{"formula": "lithium aluminum selenide (LiAlSe2)", "sg": "#122", "case": "-0.8% uniaxial strain along [100]", "xc": "PET-OMAD-S (machine-learned potential)", "atomic volume [A^3/atom]": 22.8}